Computed values

F-43m 3C-SiC with N impurities filling 3.7% of the C sites (N_N = 1.8×10²¹ cm⁻³) (periodic array of neutral dopants, at the undoped r2SCAN lattice, no spin-orbit coupling) was studied in HSE06 on r²SCAN geometries (remark: not checked against measurements), where its number of conduction electrons per impurity atom equals 1 and its computed band gap of the pristine host equals 2.224 eV. Within TASK on r²SCAN geometries, hexagonal ZnO (P63mc) in which Ta substitutes for 2.08% of the Zn (dopant concentration 8.8×10²⁰ cm⁻³) (periodic array of neutral dopants, at the undoped r2SCAN lattice, site symmetry 3m, no spin-orbit coupling) (remark: not checked against measurements; one dopant per cell can't show mixed charge states) is found to have a number of conduction electrons per impurity atom of 1. hexagonal ZnO (P63mc) in which In substitutes for 2.08% of the Zn (dopant concentration 8.8×10²⁰ cm⁻³) (periodic array of neutral dopants, at the undoped r2SCAN lattice, no spin-orbit coupling) was studied in TASK on r²SCAN geometries (remark: not checked against measurements), where its number of conduction electrons per impurity atom equals 1. hexagonal GaN (P63mc) in which Si substitutes for 1.39% of the Ga (dopant concentration 6.1×10²⁰ cm⁻³) (periodic array of neutral dopants, at the undoped r2SCAN lattice, no spin-orbit coupling) was studied in TASK on r²SCAN geometries (remark: not checked against measurements), where its number of conduction electrons per impurity atom equals 1. R3m-structured InGaZnO$_{4}$ with 7.7×10²⁰ Ta atoms per cubic centimeter in place of 6.25% of its In atoms (crystal with Ga and Zn in separate layers, periodic array of neutral dopants, at the undoped r2SCAN lattice, no spin-orbit coupling) was studied in TASK on r²SCAN geometries (remark: not checked against measurements), where its number of conduction electrons per impurity atom equals 2. Within HSE06 on r²SCAN geometries, 4H-SiC (P63mc) with As on 1.56% of the Si sites (7.6×10²⁰ cm⁻³) (periodic array of neutral dopants, site beside 4 C (quasi-cubic), at the undoped r2SCAN lattice, site symmetry 3m, no spin-orbit coupling) (remark: not checked against measurements; another form is close in energy, and other methods may prefer it) is found to have a number of conduction electrons per impurity atom of 1. Within TASK on r²SCAN geometries, 3C-SiC (F-43m) with Te on 6.25% of the C sites (3.0×10²¹ cm⁻³) (periodic array of neutral dopants, at the undoped r2SCAN lattice, no spin-orbit coupling) (remark: not checked against measurements) is found to have a number of conduction electrons per impurity atom of 2. InAs (F-43m) with 6.25% of the As atoms replaced by S (1.1×10²¹ cm⁻³) (periodic array of neutral dopants, at the undoped r2SCAN+rVV10 lattice, no spin-orbit coupling) was studied in TASK on r²SCAN geometries (remark: not checked against measurements), where its number of conduction electrons per impurity atom equals 1. Within HSE06 on r²SCAN geometries, R3m-phase InGaZnO$_{4}$ doped on the In site at W/(W + In) = 25 at.% (3.1×10²¹ W atoms/cm³) (crystal with Ga and Zn in separate layers, periodic array of neutral dopants, at the undoped r2SCAN lattice, no spin-orbit coupling) (remark: not checked against measurements; one dopant per cell can't show mixed charge states; dopant states pin the Fermi level, so the carrier count is an estimate) is found to have a number of conduction electrons per impurity atom of 0.02. Within r2SCAN, β-Ga$_{2}$O$_{3}$:Ta (C2/m, [Ta] = 9.5×10²⁰ cm⁻³, on 2.5% of Ga sites) (periodic array of neutral dopants, site beside 6 O, at the undoped r2SCAN lattice, no spin-orbit coupling) (remark: not checked against measurements; one dopant per cell can't show mixed charge states) is found to have a number of conduction electrons per impurity atom of 1. Within LAK on r²SCAN geometries, β-phase Ga$_{2}$O$_{3}$ (C2/m) at a doping level of 3.2×10²¹ cm⁻³ (Nb substituting for 8.33% of the Ga atoms) (periodic array of neutral dopants, site beside 6 O, at the undoped r2SCAN lattice, site symmetry m, no spin-orbit coupling) (remark: not checked against measurements; one dopant per cell can't show mixed charge states; dopant states pin the Fermi level, so the carrier count is an estimate) is found to have a number of conduction electrons per impurity atom of 0.09. Within TASK on r²SCAN geometries, the P63mc phase of GaN incorporating 2.7×10²¹ Ge atoms per cm³ in place of 6.25% of its Ga atoms (periodic array of neutral dopants, at the undoped r2SCAN lattice, no spin-orbit coupling) (remark: not checked against measurements) is found to have a number of conduction electrons per impurity atom of 1. Within LAK on r²SCAN geometries, ZnO (P63mc) with I on 6.25% of the O sites (2.6×10²¹ cm⁻³) (periodic array of neutral dopants, at the undoped r2SCAN lattice, no spin-orbit coupling) (remark: not checked against measurements) is found to have a number of conduction electrons per impurity atom of 1. Si (Fd-3m) with Sb on 0.781% of the Si sites (3.9×10²⁰ cm⁻³) (periodic array of neutral dopants, at the undoped r2SCAN lattice, no spin-orbit coupling) was studied in r2SCAN (remark: not checked against measurements), where its number of conduction electrons per impurity atom equals 1. Within r2SCAN, β-phase Ga$_{2}$O$_{3}$ (C2/m) at a doping level of 1.6×10²¹ cm⁻³ (Br substituting for 2.78% of the O atoms) (periodic array of neutral dopants, site beside 3 Ga (1 of them tetrahedral), at the undoped r2SCAN lattice, no spin-orbit coupling) (remark: not checked against measurements; forms that distort the whole host were lower) is found to have a number of conduction electrons per impurity atom of 1. Si$_{3}$Ge (P-4m2) doped to a level of 7.5×10²⁰/cm³ by replacing 2.08% of its Si with P (ordered alloy, periodic array of neutral dopants, site beside 4 Si, at the undoped r2SCAN lattice, site symmetry -42m, no spin-orbit coupling) was studied in HSE06 on r²SCAN geometries (remark: not checked against measurements; another form is close in energy, and other methods may prefer it), where its number of conduction electrons per impurity atom equals 1. Within r2SCAN, R3m-phase InGaZnO$_{4}$ doped on the In site at Ge/(Ge + In) = 25 at.% (3.1×10²¹ Ge atoms/cm³) (crystal with Ga and Zn in separate layers, periodic array of neutral dopants, at the undoped r2SCAN lattice, no spin-orbit coupling) (remark: not checked against measurements) is found to have a number of conduction electrons per impurity atom of 1. SnO$_{2}$ (P42/mnm) heavily doped with P to 1.7×10²¹ cm⁻³ (6.25% substitution of Sn) (periodic array of neutral dopants, at the undoped r2SCAN lattice, no spin-orbit coupling) was studied in LAK on r²SCAN geometries (remark: not checked against measurements), where its number of conduction electrons per impurity atom equals 1. Within r2SCAN, 3C-SiC (space group F-43m) with 1.56% of the C atoms replaced by Bi (7.6×10²⁰ cm⁻³) (periodic array of neutral dopants, at the undoped r2SCAN lattice, no spin-orbit coupling) (remark: not checked against measurements) is found to have a number of conduction electrons per impurity atom of 1. Within r2SCAN, SnO2 (P42/mnm) with Nb on 6.25% of the Sn sites (1.7×10²¹ cm⁻³) (periodic array of neutral dopants, at the undoped r2SCAN lattice, no spin-orbit coupling) (remark: not checked against measurements; one dopant per cell can't show mixed charge states; dopant states pin the Fermi level, so the carrier count is an estimate) is found to have a number of conduction electrons per impurity atom of 0.19. Si3Ge (P-4m2) with Te on 4.17% of the Si sites (1.5×10²¹ cm⁻³) (ordered alloy, periodic array of neutral dopants, site beside 2 Si and 2 Ge, at the undoped r2SCAN lattice, site symmetry mm2, no spin-orbit coupling) was studied in TASK on r²SCAN geometries (remark: not checked against measurements; another form is close in energy, and other methods may prefer it), where its number of conduction electrons per impurity atom equals 2. SiGe (F-43m) with Bi on 6.25% of the Si sites (1.5×10²¹ cm⁻³) (ordered alloy, periodic array of neutral dopants, at the undoped r2SCAN lattice, no spin-orbit coupling) was studied in HSE06 on r²SCAN geometries (remark: not checked against measurements), where its number of conduction electrons per impurity atom equals 1 and its computed band gap of the pristine host equals 1.091 eV. β-phase Ga$_{2}$O$_{3}$ (C2/m) at a doping level of 1.6×10²¹ cm⁻³ (I substituting for 2.78% of the O atoms) (periodic array of neutral dopants, site beside 3 Ga (1 of them tetrahedral), at the undoped r2SCAN lattice, no spin-orbit coupling) was studied in LAK on r²SCAN geometries (remark: not checked against measurements; forms that distort the whole host were lower), where its number of conduction electrons per impurity atom equals 1. 3C-SiC (F-43m) with Te on 0.926% of the Si sites (4.5×10²⁰ cm⁻³) (periodic array of neutral dopants, at the undoped r2SCAN lattice, no spin-orbit coupling) was studied in TASK on r²SCAN geometries (remark: not checked against measurements), where its number of conduction electrons per impurity atom equals 2.